First-principles data

| Crystal | Symmetry | System | Method | Remark | Result |
|---|---|---|---|---|---|
| ZB GaAs | - | Ir interstitial, overall spin moment 1 μB when the defect charge is +2, 2 μB when it is +1 | r²SCAN + one-dimensional multiphonon theory with HSE06 coupling | the spin is unsure; from an extrapolated curve; such values missed their lab check badly, and real capture can be far faster | direct multiphonon capture cross-section at 300 K (hole capture at charge +1) 2e-15 cm² |
| monoclinic HfO₂ | P2₁/c | substitutional N on the O site, at the O site with 3 Hf neighbors (average distance 2.08 Å), spin moment 1 μB in the +2 charge state and 0 μB in the +1 charge state, with the +1 charge state in a metastable structure | HSE06 + one-dimensional multiphonon theory | it has rearranged away from the named sites; one charge is never the lowest (negative U); the host also self-traps holes; from an extrapolated curve; other routes probably dominate; depends on where the coupling is taken; such values missed their lab check badly, and real capture can be far faster | direct multiphonon capture cross-section at 300 K (hole capture at charge +1) 6.9e-19 cm²; direct multiphonon capture cross-section at 150 K (hole capture at charge +1) 8.4e-20 cm²; direct multiphonon capture cross-section at 450 K (hole capture at charge +1) 1.7e-18 cm²; direct multiphonon capture coefficient at 300 K (hole capture at charge +1) 4.6e-12 cm³/s; activation energy of the capture cross-section near 300 K (hole capture at charge +1) 0.07 eV |
| beta-Ga₂O₃ | - | substitutional Cr on the Ga site, at the Ga site with 6 O neighbors (average distance 2.00 Å), spin moment 1 μB in the +2 charge state and 2 μB in the +1 charge state, with the +2 charge state in a metastable structure | HSE06 + one-dimensional multiphonon theory | may be a broken-symmetry spin state; the carrier changes its orbital on the way; the host also self-traps holes; the repulsion is overstated; such values missed their lab check badly, and real capture can be far faster | direct multiphonon capture cross-section at 300 K (hole capture at charge +1) 9.8e-23 cm²; direct multiphonon capture cross-section at 450 K (hole capture at charge +1) 4e-21 cm²; direct multiphonon capture coefficient at 300 K (hole capture at charge +1) 5.9e-16 cm³/s; activation energy of the capture cross-section near 300 K (hole capture at charge +1) 0.26 eV |
| 4H-SiC | - | Si self-interstitial, overall spin moment 1 μB when the defect charge is +3, 0 μB when it is +2 | HSE06 + one-dimensional multiphonon theory | one charge is never the lowest (negative U); other routes probably dominate; the repulsion is overstated; such values missed their lab check badly, and real capture can be far faster | direct multiphonon capture cross-section at 300 K (hole capture at charge +2) 7.5e-24 cm²; direct multiphonon capture cross-section at 450 K (hole capture at charge +2) 4.4e-23 cm²; direct multiphonon capture coefficient at 300 K (hole capture at charge +2) 6.8e-17 cm³/s; activation energy of the capture cross-section near 300 K (hole capture at charge +2) 0.12 eV |
| cubic In₂O₃ | - | substitutional Mo on the In site, on In bonded to 6 O at 2.19 Å on average, magnetization 0 μB per cell at charge +3 and 1 μB per cell at charge +2 | DD-r²SCAN + one-dimensional multiphonon theory with HSE06 coupling | from an extrapolated curve; other routes probably dominate; such values missed their lab check badly, and real capture can be far faster | direct multiphonon capture cross-section at 300 K (electron capture at charge +3) 2.6e-16 cm² |
| beta-Si3N4 | P63/m | interstitial Fe, net spin 2 μB at charge -2 and 1 μB at charge -3 | HSE06 + one-dimensional multiphonon theory | the same atoms are lower as another defect; may be a broken-symmetry spin state; the carrier changes its orbital on the way; the repulsion is overstated; such values missed their lab check badly, and real capture can be far faster | direct multiphonon capture cross-section at 300 K (electron capture at charge -2) 2.3e-23 cm²; direct multiphonon capture cross-section at 450 K (electron capture at charge -2) 6.3e-22 cm²; direct multiphonon capture coefficient at 300 K (electron capture at charge -2) 3.1e-16 cm³/s; activation energy of the capture cross-section near 300 K (electron capture at charge -2) 0.24 eV |
| wurtzite GaN | - | substitutional Ge on the N site, overall spin moment 2 μB when the defect charge is +3, 3 μB when it is +2 | HSE06 + one-dimensional multiphonon theory | one charge is never the lowest (negative U); the same atoms are lower as another defect; the spin is unsure; a lower electronic state was found; the carrier changes its orbital on the way; one vibration describes it poorly; the repulsion is overstated; such values missed their lab check badly, and real capture can be far faster | direct multiphonon capture cross-section at 300 K (hole capture at charge +2) 1.2e-23 cm²; direct multiphonon capture cross-section at 450 K (hole capture at charge +2) 1.5e-21 cm²; direct multiphonon capture coefficient at 300 K (hole capture at charge +2) 1.2e-16 cm³/s; activation energy of the capture cross-section near 300 K (hole capture at charge +2) 0.36 eV |
| diamond cubic Si | Fd-3m | interstitial Mn, net spin 5 μB at charge +2 and 4 μB at charge +1 | HISS + one-dimensional multiphonon theory with HSE06 coupling | the carrier changes its orbital on the way; other routes probably dominate; such values missed their lab check badly, and real capture can be far faster | direct multiphonon capture cross-section at 300 K (hole capture at charge +1) 6.9e-22 cm² |
| α-Al₂O₃ | - | substitutional Y on the Al site, overall spin moment 1 μB when the defect charge is +1, 0 μB when it is 0 | HSE06 + one-dimensional multiphonon theory | from an extrapolated curve; such values missed their lab check badly, and real capture can be far faster | direct multiphonon capture cross-section at 300 K (hole capture at charge 0) 2.7e-18 cm²; direct multiphonon capture cross-section at 150 K (hole capture at charge 0) 1.3e-18 cm²; direct multiphonon capture cross-section at 450 K (hole capture at charge 0) 5.8e-18 cm²; direct multiphonon capture coefficient at 300 K (hole capture at charge 0) 2.2e-11 cm³/s; activation energy of the capture cross-section near 300 K (hole capture at charge 0) 0.05 eV |
| InGaZnO₄ | P2/m | pair made of substitutional Si on the Ga site and an O vacancy defect, cation-ordered structure, O site coordinated by 1 Ga + 3 In, average distance 2.15 Å, total magnetic moment 1 μB for q = +2 and 0 μB for q = +1, metastable configuration for q = +1 | r²SCAN + one-dimensional multiphonon theory with HSE06 coupling | one charge is never the lowest (negative U); the pair isn't bound at some charges; other routes probably dominate; such values missed their lab check badly, and real capture can be far faster | direct multiphonon capture cross-section at 300 K (hole capture at charge +1) 7.7e-24 cm² |
| alpha-quartz SiO₂ | - | substitutional Br on the O site, overall spin moment 0 μB when the defect charge is +1, 1 μB when it is 0 | HISS + one-dimensional multiphonon theory with HSE06 coupling | one vibration describes it poorly; from an extrapolated curve; other routes probably dominate; near or past the s-wave limit, so it only shows fast capture; such values missed their lab check badly, and real capture can be far faster | direct multiphonon capture cross-section at 300 K (electron capture at charge +1) 6.5e-16 cm² |
| zinc-blende SiGe | F-43m | vacancy of Si, an ordered alloy, net spin 3 μB at charge -1 and 2 μB at charge -2 | r²SCAN + one-dimensional multiphonon theory with HSE06 coupling | the spin is unsure; from an extrapolated curve; other routes probably dominate; such values missed their lab check badly, and real capture can be far faster | direct multiphonon capture cross-section at 300 K (hole capture at charge -2) 4e-20 cm² |
| baddeleyite (ZrO₂) | - | F interstitial, net magnetization 2 μB (q = +1), 1 μB (q = 0), metastable geometry for q = 0 | r²SCAN + one-dimensional multiphonon theory with HSE06 coupling | the same atoms are lower as another defect; the host also self-traps holes; from an extrapolated curve; near or past the s-wave limit, so it only shows fast capture; such values missed their lab check badly, and real capture can be far faster | direct multiphonon capture cross-section at 300 K (hole capture at charge 0) 3e-18 cm² |
| HfZrO₄ | Pc | substitutional Pt on the Hf site, overall spin moment 0 μB when the defect charge is 0, 1 μB when it is -1 | r²SCAN + one-dimensional multiphonon theory with HSE06 coupling | the host also self-traps holes; other routes probably dominate; depends on where the coupling is taken; such values missed their lab check badly, and real capture can be far faster | direct multiphonon capture cross-section at 300 K (hole capture at charge -1) 2.7e-15 cm² |
| wurtzite AlN | - | substitutional Ru on the Al site, overall spin moment 0 μB when the defect charge is +1, 1 μB when it is 0 | r²SCAN + one-dimensional multiphonon theory with HSE06 coupling | other routes probably dominate; such values missed their lab check badly, and real capture can be far faster | direct multiphonon capture cross-section at 300 K (hole capture at charge 0) 7.7e-24 cm² |
| zinc-blende InP | F-43m | Ga on P's site, net spin 1 μB at charge -1 and 0 μB at charge -2 | HSE06 + one-dimensional multiphonon theory | from an extrapolated curve; other routes probably dominate; such values missed their lab check badly, and real capture can be far faster | direct multiphonon capture cross-section at 300 K (hole capture at charge -2) 3e-24 cm²; direct multiphonon capture cross-section at 450 K (hole capture at charge -2) 5.2e-22 cm²; direct multiphonon capture coefficient at 300 K (hole capture at charge -2) 4.2e-17 cm³/s |